Compound & Space group & System & Functional & Remark & Result \\
\hline
molybdenum nickel germanide (MoNi3Ge4) & Pm, monoclinic & (101) slab & PET-MAD (on structures that it relaxed, not DFT) & - & barrier to splitting gaseous H2 by a learned potential, which relaxed the structures 0.00 eV; barrier to splitting adsorbed H2 by a learned potential, which relaxed the structures 0.26 eV \\
lanthanum aluminum silicide (LaAlSi2) & P-3m1, trigonal & (01-12) slab & PET-MAD (on structures that it relaxed, not DFT) & - & barrier to splitting gaseous H2 by a learned potential, which relaxed the structures 0.25 eV; barrier to splitting adsorbed H2 by a learned potential, which relaxed the structures 0.46 eV \\
thulium copper arsenide (TmCuAs2) & I4/mmm, tetragonal & (114) slab & PET-MAD, on structures that it relaxed and DFT didn't & on (114), nearest to Cu & barrier to splitting gaseous H2 by a learned potential, which relaxed the structures 0.38 eV; barrier to splitting adsorbed H2 by a learned potential, which relaxed the structures 0.54 eV; transition-state energy for splitting H2 by a learned potential, which relaxed the structures 0.38 eV \\
ErNi2Ge2 & I4/mmm & (103) surface & PET-MAD, on structures that it relaxed and DFT didn't & on (103), nearest to Ni & barrier to splitting gaseous H2 by a learned potential, which relaxed the structures 0.06 eV; barrier to splitting adsorbed H2 by a learned potential, which relaxed the structures 0.42 eV; transition-state energy for splitting H2 by a learned potential, which relaxed the structures 0.06 eV; energy of H2's fragments side by side by a learned potential, which relaxed the structures -0.05 eV \\